{"formula": "orthorhombic BaMnO2Se", "sg": "Cmcm", "xc": "r2SCAN", "heat of formation [eV per atom]": -2.11}
{"formula": "C26H32N2NiO2S4", "sg": "P-1", "xc": "r2SCAN+rVV10", "heat of formation [eV per atom]": -0.11}
{"formula": "triclinic C10H6Cl2N2S2", "sg": "P-1", "xc": "r2SCAN+rVV10", "heat of formation [eV per atom]": -0.03}
{"formula": "Ag3SnSb", "sg": "P21/m", "xc": "r2SCAN", "heat of formation [eV per atom]": 0.11}
{"formula": "orthorhombic CaMg14Sb", "sg": "Amm2", "xc": "r2SCAN", "heat of formation [eV per atom]": -0.06}
{"formula": "CaRuO3", "sg": "I4/mcm", "xc": "r2SCAN", "heat of formation [eV per atom]": -2.02}
{"formula": "CsYBeF6", "sg": "P21/m", "xc": "r2SCAN", "heat of formation [eV per atom]": -3.89}
{"formula": "Tl2InPaTe4", "sg": "P2/m", "xc": "r2SCAN+rVV10", "heat of formation [eV per atom]": -0.61}
{"formula": "tetragonal ScFePH", "sg": "P4/nmm", "xc": "r2SCAN", "heat of formation [eV per atom]": -0.86}
{"formula": "monoclinic CsTlMgBr4", "sg": "P2_1/m", "xc": "r2SCAN+rVV10", "heat of formation [eV per atom]": -1.59}
{"formula": "GdCd2", "sg": "P6/mmm", "xc": "r2SCAN", "heat of formation [eV per atom]": -0.37}
{"formula": "monoclinic K2ReI6", "sg": "P2_1/c", "xc": "r2SCAN+rVV10", "heat of formation [eV per atom]": -0.80}
{"formula": "orthorhombic ordered Sr0.75Ca0.25Po", "sg": "Cmmm", "xc": "r2SCAN+rVV10", "heat of formation [eV per atom]": -1.72}
{"formula": "tetragonal Dy3Al2", "sg": "P4_2/mnm", "xc": "r2SCAN", "heat of formation [eV per atom]": -0.39}
{"formula": "alpha-Tl2TeO3", "xc": "r2SCAN+rVV10", "heat of formation [eV per atom]": -1.02}
{"formula": "triclinic RhTiF6", "sg": "P-1", "xc": "r2SCAN+U", "heat of formation [eV per atom]": -2.78}